BaAu5Ge2 (Immm) / r2SCAN meta-GGA / absorption of a small sphere in water (400 to 700 nm) 18 μm²/μm³ / absorption of a small sphere in water (700 to 1350 nm) 6.3 μm²/μm³
Sc2Hf5Zr4 (C2/m) / r2SCAN meta-GGA / absorption of a small sphere in water (400 to 700 nm) 18 μm²/μm³ / absorption of a small sphere in water (700 to 1350 nm) 5.0 μm²/μm³
LaMg8 (I4/mmm) / r2SCAN meta-GGA / absorption of a small sphere in water (400 to 700 nm) 13 μm²/μm³ / absorption of a small sphere in water (700 to 1350 nm) 2.8 μm²/μm³
ScTi<sub>5</sub> (P-62m, no. 189) / r2SCAN meta-GGA / absorption of a small sphere in water (400 to 700 nm) 13 μm²/μm³ / absorption of a small sphere in water (700 to 1350 nm) 4.0 μm²/μm³
ScIrSn<sub>2</sub> (Cmcm, no. 63) / r2SCAN meta-GGA / absorption of a small sphere in water (400 to 700 nm) 13 μm²/μm³ / absorption of a small sphere in water (700 to 1350 nm) 3.7 μm²/μm³
V<sub>2</sub>Rh<sub>5</sub>Pt<sub>5</sub> (C2/m, no. 12) / r2SCAN meta-GGA / absorption of a small sphere in water (400 to 700 nm) 6.8 μm²/μm³ / absorption of a small sphere in water (700 to 1350 nm) 1.8 μm²/μm³
Cu3Ag (C2/m) / r2SCAN meta-GGA / absorption of a small sphere in water (400 to 700 nm) 31 μm²/μm³ / absorption of a small sphere in water (700 to 1350 nm) 0.84 μm²/μm³
Ag<sub>6</sub>Ga<sub>2</sub>Al<sub>3</sub> (R-3m, no. 166) / r2SCAN meta-GGA / absorption of a small sphere in water (400 to 700 nm) 9.6 μm²/μm³ / absorption of a small sphere in water (700 to 1350 nm) 2.4 μm²/μm³
Sc<sub>4</sub>AlN<sub>2</sub>S (P-6m2, no. 187) / r2SCAN meta-GGA / absorption of a small sphere in water (400 to 700 nm) 21 μm²/μm³ / absorption of a small sphere in water (700 to 1350 nm) 8.4 μm²/μm³
TaGeSi (P4/nmm, no. 129) / r2SCAN meta-GGA / absorption of a small sphere in water (400 to 700 nm) 7.2 μm²/μm³ / absorption of a small sphere in water (700 to 1350 nm) 7.1 μm²/μm³
Zr<sub>2</sub>PdAl<sub>3</sub> (P6<sub>3</sub>/mmc, no. 194) / r2SCAN meta-GGA / absorption of a small sphere in water (400 to 700 nm) 17 μm²/μm³ / absorption of a small sphere in water (700 to 1350 nm) 5.7 μm²/μm³
Ti<sub>2</sub>NbGa (P4/mmm, no. 123) / r2SCAN meta-GGA / absorption of a small sphere in water (400 to 700 nm) 12 μm²/μm³ / absorption of a small sphere in water (700 to 1350 nm) 4.0 μm²/μm³